## ZnAs2 (P43212, #96), Se_As, Wyckoff position 8b at (0.0, 0.98, 0.87)
HSE06 hybrid DFT results
transition level above valence band (+1/0): 1.37 eV
transition level below conduction band (+1/0): 0.36 eV
transition level above valence band (0/-1): 1.37 eV
transition level below conduction band (0/-1): 0.36 eV

## monoclinic HfO2 (P21/c), Ca on Hf's site next to Lu on Hf's site
HSE06 hybrid DFT results
remark: the host may rearrange around Ca_Hf–Lu_Hf(+1); the host may rearrange around Ca_Hf–Lu_Hf(0)
transition level above valence band (+1/0): 0.32 eV
transition level below conduction band (+1/0): 5.37 eV

## Cu3Au-type Pt3V(110) surface, terminated by VPt over 2 Pt
r2SCAN meta-GGA results
work function: 4.16 eV

## Hf3Ba2O8 (C2/m, #12), V_Ba
r2SCAN with HSE06 band edges results
unpaired electrons (charge +4): 0.00
unpaired electrons (charge +3): 1
unpaired electrons (charge +2): 0.00
unpaired electrons (charge -1): 1
unpaired electrons (charge -2): 0.00

## Ga2GeO5 (Pnnm, #58), V_O, 4g (0.07, 0.14, 0)
HSE06 hybrid DFT results
remark: further charges may be stable; The perfect crystal gains by a distortion that a defect or a carrier set off in another calculation, so it is probably unstable at 0 K, and these numbers are for the undistorted form
transition level above valence band (+2/0): 3.40 eV
transition level below conduction band (+2/0): 1.08 eV

## SnCu3 (P63/mmc, #194), dilute Au solute
r2SCAN meta-GGA results
remark: it replaces Sn; with a chemical potential of 0.0 eV for the replaced atom
heat of solution from its element: -0.21 eV

## stannite-type SnHgCu2Te4, dilute Ta solute
r2SCAN+rVV10 results
remark: it replaces Sn; with a chemical potential of -0.5 eV for the replaced atom
heat of solution from its element: 0.55 eV

## D011 Al3Ni(010) surface, terminated by Al over NiAl
r2SCAN meta-GGA results
tensile surface stress averaged over directions: 1.1 N/m

## Mg6SeS5 (C2/m, #12), Se_i
HSE06 hybrid DFT results
remark: further charges may be stable
transition level above valence band (+2/0): 0.50 eV
transition level below conduction band (+2/0): 3.03 eV

## BiSbTe3(0001) surface (R3m, #160), terminated by Te over Bi, from the bulk band edges
HSE06 hybrid DFT results
ionization potential: 5.12 eV

## WTiZnBa3O9(11-20) surface (P63mc, #186), terminated by 2 O over O
r2SCAN meta-GGA results
surface energy: 0.93 J/m2

## (GaxY1−x)2Se3 (x = 0.9375) (Cc, #9), random alloy
r2SCAN meta-GGA results
formation energy: -0.76 eV/atom

## CeCs2Cl6(10-10) surface (P-3m1, #164), terminated by CsCl over 2 Cl
r2SCAN+rVV10 results
tensile surface stress averaged over directions: -0.1 N/m

## NbTaSn2S4(0001) surface (P-6m2, #187), terminated by S over Ta and, on the other side, terminated by Sn over S
r2SCAN meta-GGA results
mean surface energy: 0.37 J/m²
mean tensile surface stress averaged over directions: -0.6 N/m

## Al7ScN8 (Cm, #8), H_i
r2SCAN with HSE06 band edges results
transition level above valence band (+1/-1): 3.35 eV
transition level below conduction band (+1/-1): 2.00 eV

## rock-salt HfN (Fm-3m), (110) surface, ending in half a plane of HfN over HfN
r2SCAN meta-GGA results
surface energy: 2.29 J/m2